A neutral S vacancy (site 5 of 6) in trigonal ordered Cd₀.₅Hg₀.₅S (P3m1) (36-atom cell) was studied in DFT-PBEsol, where its mean radial displacement of the defect's first coordination shell (positive outward) equals -0.373 Å and its greatest distance moved by any host atom equals 1.134 Å. Within DFT-PBEsol, a neutral As vacancy (site 6 of 7) in Ga6AlAs7 (Cm) (42-atom cell) is found to have a mean radial displacement of the defect's first coordination shell (positive outward) of -0.266 Å and a greatest distance moved by any host atom of 0.560 Å. A neutral Se vacancy in hexagonal TaWS₂Se₂ (P6̄m2) (24-atom cell) was studied in PBE+D3(BJ), where its mean radial displacement of the defect's first coordination shell (positive outward) equals -0.098 Å and its greatest distance moved by any host atom equals 0.130 Å. Neutral Ta on the vanadium site (site 1 of 3) in trigonal TaVN₂ (P3) (36-atom cell) was studied in DFT-r2SCAN, where its mean radial displacement of the defect's first coordination shell (positive outward) equals 0.040 Å and its greatest distance moved by any host atom equals 0.048 Å. A neutral Y vacancy in NaCl-type YAs (32-atom cell) was studied in DFT-PBEsol, where its mean radial displacement of the defect's first coordination shell (positive outward) equals 0.009 Å and its greatest distance moved by any host atom equals 0.026 Å. Within DFT-r2SCAN, neutral Te on the S site in trigonal Sn₃STe₂ (P3̄m1) (24-atom cell) is found to have a mean radial displacement of the defect's first coordination shell (positive outward) of 0.139 Å and a greatest distance moved by any host atom of 0.139 Å. Within DFT-r2SCAN, a neutral Re vacancy (site 2 of 2) in tetragonal Re₃Ir (I4/mmm) (32-atom cell) is found to have a mean radial displacement of the defect's first coordination shell (positive outward) of -0.033 Å and a greatest distance moved by any host atom of 0.062 Å. Within DFT-PBEsol, a neutral N vacancy (site 4 of 8) in C3Si3N8 (Pm) (42-atom cell) is found to have a mean radial displacement of the defect's first coordination shell (positive outward) of 0.225 Å and a greatest distance moved by any host atom of 0.264 Å. A neutral Rh vacancy in RhPtO4 (Cmmm) (24-atom cell) was studied in DFT-PBEsol, where its mean radial displacement of the defect's first coordination shell (positive outward) equals 0.022 Å and its greatest distance moved by any host atom equals 0.066 Å. Within DFT-PBEsol, a neutral Ge vacancy (next to 2 Si and 2 Sn) in orthorhombic ordered Sn₀.₁₂₅Si₀.₃₇₅Ge₀.₅ (I2₁2₁2₁) (32-atom cell) is found to have a mean radial displacement of the defect's first coordination shell (positive outward) of -0.406 Å and a greatest distance moved by any host atom of 0.624 Å. Within DFT-PBE, a neutral Mn vacancy in rhombohedral MnGeO₃ (R3c) (40-atom cell) is found to have a mean radial displacement of the defect's first coordination shell (positive outward) of 0.079 Å and a greatest distance moved by any host atom of 0.247 Å. Within DFT-PBEsol, neutral Mg on the Ge site in rhombohedral Mg₂SnGeO₆ (R3) (40-atom cell) is found to have a mean radial displacement of the defect's first coordination shell (positive outward) of 0.132 Å and a greatest distance moved by any host atom of 0.152 Å.